compound	space group	case	method	theoretical minimum direct energy gap [eV]
cyanogen	Pbca	-1% (001) biaxial strain	HSEsol	6.237
As5 B6 Sb1	Cm	-	r2SCAN	1.256